[DD-PBE0 on r2SCAN geometries] tungsten interstitial in amorphous GeS2, mean over the most stable site of each cell (remark: not checked against measurements; a learned potential made the glass; the guest binds to a flaw of the glass in some cells; charge or spin leaves the guest in some cells; an electronic state is unsure): charge-state transition level (+/0) referenced to the VBM = 0.77 eV
[PBEsol on r2SCAN geometries] zinc interstitial in amorphous ZrSiO4, mean over the most stable site of each cell (remark: not checked against measurements; a learned potential made the glass): charge-state transition level (2+/0) referenced to the VBM = 2.92 eV
[HSE06 on r2SCAN geometries] interstitial Ir atom in a-SiOₓ (x = 1.5), mean over the most stable site of each cell (remark: not checked against measurements; the glass is a bond-switching model): charge-state transition level (+/0) referenced to the VBM = 1.54 eV, charge-state transition level (0/-) referenced to the VBM = 2.09 eV
[G0W0@r2SCAN + r2SCAN relaxation energies] ZrSiO4 in I41/amd, interstitial Pt (remark: a lower state may be missing; spin-orbit coupling matters here, and is left out; less sure for a partly filled d or f shell; a charge may not be stable; the host's gap may be too narrow; not converged with the cell's size; not checked against measurements): charge-state transition level (2+/+) referenced to the VBM = 3.04 eV, charge-state transition level (+/0) referenced to the VBM = 3.14 eV
[DFT-r2SCAN] ordered Hf0.5Zr0.5O2 in Pc, #7, La_Zr–Sr_Hf center, ordered phase of the alloy, minimum-energy defect configuration at each q (remark: the pair may not be bound; its two charges lie on unlike sites or axes; not checked against measurements): charge-state transition level (-/3-) referenced to the VBM = 0.62 eV, rate of change with pressure of ET − EV for the (-1/-3) level = 5 meV/GPa, pressure coefficient of the (-1/-3) transition level relative to the conduction band, as depth below the CBM = 8 meV/GPa
[DFT-r2SCAN] GaP, Mo_Ga, total magnetic moment 2 μB for q = +1 and 1 μB for q = 0 (remark: this method missed its lab check): charge-state transition level (+/0) referenced to the VBM = 0.74 eV, charge-state transition level (+/0) under the CBM = 1.11 eV
[HISS] 4H-SiC, C_Si–Cl_C center, on the hexagonal site of C and the quasi-cubic site of Si, magnetic moment 0 μB at charge +3 and 1 μB at charge +2, metastable configuration at charge +2 (remark: this method missed its lab check): charge-state transition level (3+/2+) referenced to the VBM = 1.14 eV, charge-state transition level (3+/2+) under the CBM = 2.54 eV
[HISS] cubic In2O3, N_i, spin magnetic moments of 1 and 0 μB in charge states +4 and +3, respectively, metastable in charge state +3 (remark: the same atoms are lower as another defect; the host itself traps this carrier about as well; this method missed its lab check): charge-state transition level (4+/3+) referenced to the VBM = 0.90 eV, charge-state transition level (4+/3+) under the CBM = 2.65 eV
[DFT-HSE06] cristobalite-like GeSe2 in I-42d, #122, Ag_i (remark: a lower state may be missing; less sure for a partly filled d or f shell; the host's gap may be too narrow; this method missed its lab check): charge-state transition level (+/-) referenced to the VBM = 1.98 eV, charge-state transition level (+/-) under the CBM = 0.47 eV
[PBEsol on r2SCAN geometries] added Fe atom in organosilicate glass (SiCOH), methyl-to-silicon ratio 2:3, mean over the most stable site of each cell (remark: not checked against measurements; the glass is a bond-switching model): charge-state transition level (0/-) referenced to the VBM = 4.59 eV
[DFT-r2SCAN] HfO2 in Pca2_1, #29, Al_Hf–Ta_Hf center, lowest-energy structure taken separately for each charge (remark: not checked against measurements): charge-state transition level (+/0) referenced to the VBM = 0.22 eV, rate of change with pressure of ET − EV for the (+1/0) level = -1 meV/GPa, pressure coefficient of the (+1/0) transition level relative to the conduction band, as depth below the CBM = 12 meV/GPa
[r2SCAN with HSE06 band edges] antiferroelectric PbZrO3, Be_Zr (remark: the host's gap is unsure; the carriers probably lie mostly on the host's atoms): charge-state transition level (0/2-) referenced to the VBM = 0.68 eV, charge-state transition level (0/2-) under the CBM = 3.17 eV
[DD-r2SCAN] zincblende Si0.5Ge0.5 in F-43m, #216, Au_Si, chemically ordered alloy, total spin moment of 2 μ_B in the +1 charge state and 1 μ_B in the 0 charge state (remark: the spin is unsure): charge-state transition level (+/0) referenced to the VBM = 0.19 eV, charge-state transition level (+/0) under the CBM = 0.91 eV
[DFT-r2SCAN] Ge, Ga_Ge–N_Ge center, lowest-energy structure taken separately for each charge (remark: one charge would lose its carrier to a band): charge-state transition level (-/2-) referenced to the VBM = 0.54 eV, rate of change with pressure of ET − EV for the (-1/-2) level = 31 meV/GPa, pressure coefficient of the (-1/-2) transition level relative to the conduction band, as depth below the CBM = 16 meV/GPa
[DFT-r2SCAN] GaAs, Ni_i, lowest-energy structure taken separately for each charge (remark: one charge would lose its carrier to a band): charge-state transition level (+/0) referenced to the VBM = -0.05 eV, rate of change with pressure of ET − EV for the (+1/0) level = 4 meV/GPa, pressure coefficient of the (+1/0) transition level relative to the conduction band, as depth below the CBM = 106 meV/GPa
[DD-r2SCAN] GaN, Sn_Ga–N_i center, lowest-energy structure taken separately for each charge (remark: the pair may not be bound; not checked against measurements): charge-state transition level (+/0) referenced to the VBM = 2.03 eV, rate of change with pressure of ET − EV for the (+1/0) level = -17 meV/GPa, pressure coefficient of the (+1/0) transition level relative to the conduction band, as depth below the CBM = 54 meV/GPa
[DFT-HSE06] θ-Al2O3, Si_Al, 4-fold O-coordinated Al site, mean distance 1.77 Å, total magnetic moment 1 μB for q = 0 and 0 μB for q = -1 (remark: one charge is never the lowest (negative U)): charge-state transition level (0/-) referenced to the VBM = 6.12 eV, charge-state transition level (0/-) under the CBM = 0.46 eV
[DD-RSH-CAM] Si2CN4 in Aea2, #41, P_i (remark: a lower state may be missing; a charge may not be stable; this method missed its lab check): charge-state transition level (3+/2+) referenced to the VBM = 1.88 eV, charge-state transition level (3+/2+) under the CBM = 5.58 eV, charge-state transition level (2+/+) referenced to the VBM = 1.94 eV, charge-state transition level (2+/+) under the CBM = 5.52 eV
[r2SCAN with HSE06 band edges] rhombohedral BaTiO3 in R3m, #160, Pb_Ti (remark: spin-orbit coupling matters here, and is left out; the host's gap is unsure): charge-state transition level (0/2-) referenced to the VBM = 2.90 eV, charge-state transition level (0/2-) under the CBM = 1.06 eV
[r2SCAN+rVV10 on r2SCAN geometries] interstitial Ag in Si-rich a-SiN:H (13 at.% H), mean over the most stable site of each cell (remark: not checked against measurements; the glass is a bond-switching model): charge-state transition level (+/-) referenced to the VBM = 1.09 eV
[DFT-HSE06] ferroelectric LiTaO3 in R3c, Be on Ta's site (remark: the carriers may be the host's own; a charge may not be stable; the host's gap is unsure): charge-state transition level (3+/2+) referenced to the VBM = 0.49 eV, charge-state transition level (3+/2+) under the CBM = 4.93 eV
[DD-r2SCAN] monoclinic ZrO2 in P21/c, interstitial O, net spin 0 μB at charge +2 and 1 μB at charge +1 (remark: one charge is never the lowest (negative U)): charge-state transition level (2+/+) referenced to the VBM = 1.25 eV, charge-state transition level (2+/+) under the CBM = 4.76 eV
[DFT-HSE06] B4C in Cm, #8, Mn_i (remark: a lower state may be missing; less sure for a partly filled d or f shell; the host's gap may be too narrow; this method missed its lab check): charge-state transition level (-/2-) referenced to the VBM = 3.46 eV, charge-state transition level (-/2-) under the CBM = 0.35 eV
[G0W0@r2SCAN + r2SCAN relaxation energies] ordered In0.25Al0.75P in P-43m, #215, Ti_Al, alloy with ordered site occupancies (remark: less sure for a partly filled d or f shell; the host's gap may be too narrow; not converged with the cell's size; not checked against measurements): charge-state transition level (+/0) referenced to the VBM = 1.37 eV